Simulation summary

r²SCAN run on a-InGaZnO4, 14 O atoms (those within 4 Å of the defect) at an O vacancy (charge +2; the missing O was bonded to 1 In, 1 Ga and 2 Zn; nearest metals Ga at 2.0 Å, Zn at 2.1 Å, Zn at 2.2 Å, In at 2.4 Å and Ga at 3.5 Å) (remark: not checked against measurements; a learned potential made the glass; without the cell's charged background, about 0.2 eV higher per unit of positive charge) finished: average initial-state O 1s core-level binding energy shift relative to the same atoms in the defect-free structure = 0.33 eV
rev-vdW-DF2//r2SCAN+rVV10 run on otherwise H-covered Si(001)-2×1, strained by −1.5% in its plane, reaction Cl* + H* → HCl(g) (recombinative desorption) at the two atoms of one dimer (Si-Cl and Si-H), 2.29 nm² cell (remark: r2SCAN+rVV10 missed its lab check on barriers; the saddle may be that of another motion) finished: activation energy = 2.56 eV, reverse barrier from the adsorbed products = 0.02 eV, overall barrier height, largest energy difference between any state and a later, higher one, counting desorption = 2.81 eV
HISS run on V_O near the interface of orthorhombic Hf0.5Zr0.5O2 with its (100) face on amorphous SiO2, 1.8 Å into the amorphous SiO2 from interface 1, total charge 0, reaction: Si-Si + H2O → Si-OH + H-Si (remark: one path at one site in one model; not checked against measurements) finished: formation energy of the initial state from the neutral site and gas-phase H2O = -0.59 eV, apparent activation energy relative to the separated neutral site and gas-phase H2O = 1.71 eV, energy of the final state with respect to the neutral site plus free H2O = -0.34 eV
transition-state theory on optB88-vdW//r2SCAN+rVV10 run on a-Al2O3 slab with 7.2 surface OH per nm², reaction [C6H5N]H* + MoO2Br2 → [C6H5N]MoO2Br* + HBr at a full inhibitor layer of aniline (bound by aniline + OH* → C6H6N* + H2O; 4.5 per nm²), less one molecule per cell,, cell footprint 1.11 nm², gas pressure set to 10 Pa (remark: not checked against measurements; one patch of a glass that a learned potential made; the slab has a lower form; with estimated vibrations) finished: Arrhenius activation energy at 400 °C, relative to the adsorbed state = 1.06 eV, common logarithm of the forward reaction rate coefficient (per second, from the adsorbed state) at 400 °C = 5.2, log10 of the rate constant of the reverse reaction in s⁻¹ at 400 °C = 9.2, log10 of the reaction probability per surface collision at 400 °C = -7.1